According to GGA-PBEsol, SrZnAsF (space group No. 129) has a lowest optical phonon frequency at Γ (imaginary shown as negative) of 75.25 1/cm. According to GGA-PBEsol, α-Ti ((0001) biaxial strain, ε = +0.8%) has a lowest optical phonon frequency at Γ (imaginary shown as negative) of 129.2 1/cm. At the GGA-PBEsol level, Al3P2N (space group No. 36) shows a lowest optical phonon frequency at Γ (imaginary shown as negative) of 117.0 1/cm, an average high-frequency dielectric constant of 8.140 and a directionally averaged long-wavelength refractive index of 2.853. According to GGA-PBEsol, an ultrathin sheet of MoS2 (in-plane εxx = εyy = -1.2%) has a lowest optical phonon frequency at Γ (imaginary shown as negative) of 287.6 1/cm. According to GGA-PBEsol, CdZnTe2 (space group No. 115) ((110) biaxial strain, ε = -1.2%) has a lowest optical phonon frequency at Γ (imaginary shown as negative) of 40.57 1/cm. At the PET-OMat-S (machine-learned potential) level, RePd9 (space group P-6m2) shows a lowest optical phonon frequency at Γ (imaginary shown as negative) of 21.98 1/cm. At the r²SCAN level, tiemannite (HgSe) ((001) biaxial strain, ε∥ = +1.5%, ε⊥ = 0) shows a lowest optical phonon frequency at Γ (imaginary shown as negative) of 104.9 1/cm. According to optB88-vdW, BiPbAsI2 (space group No. 187) has a lowest optical phonon frequency at Γ (imaginary shown as negative) of -49.87 1/cm. According to LDA, TiSnS4 (space group No. 164) ((0001) biaxial strain, ε∥ = +2.4%, ε⊥ = 0) has a lowest optical phonon frequency at Γ (imaginary shown as negative) of -66.45 1/cm. According to PET-OMat-S (machine-learned potential), In2GaAsSb2 (space group Imm2) (+1.2% biaxial strain in the (010) plane) has a lowest optical phonon frequency at Γ (imaginary shown as negative) of 43.08 1/cm. According to GGA-PBEsol, Sc3Y2N5 (space group No. 139) has a lowest optical phonon frequency at Γ (imaginary shown as negative) of 127.0 1/cm. According to PET-OMat-S (machine-learned potential), CuAl2 (space group I4/mmm) (on the lattice of RuAl2) has a lowest optical phonon frequency at Γ (imaginary shown as negative) of 188.8 1/cm. At the GGA-PBEsol level, ferroelectric LiNbO3 (space group No. 161) (ε_[0001] = +0.8%, uniaxial) shows a lowest optical phonon frequency at Γ (imaginary shown as negative) of 148.8 1/cm, an average high-frequency dielectric constant of 5.457, a directionally averaged long-wavelength refractive index of 2.336 and a birefringence (ne − no) of -0.030. In the lab, unstrained LiNbO3 (R3c) shows an electronic permittivity of 4.5 (single crystal, at 1060 nm, square of refractive index at 1.06 um), a refractive index of 2.2 (at 1060 nm, 298 K) and a size of the birefringence of 0.09 (single crystal, at 589 nm). At the GGA-PBE level, InGaPSb (space group P3m1) shows a lowest optical phonon frequency at Γ (imaginary shown as negative) of 44.61 1/cm. According to PBE+D3(BJ), Al2AsN (space group No. 123) (ε_[100] = -1.5%, uniaxial) has a lowest optical phonon frequency at Γ (imaginary shown as negative) of -320.4 1/cm. At the GFN1-xTB (tight binding) level, GeSi3 (space group No. 156) ((0001) biaxial strain, ε = +2.4%) shows a lowest optical phonon frequency at Γ (imaginary shown as negative) of 77.69 1/cm.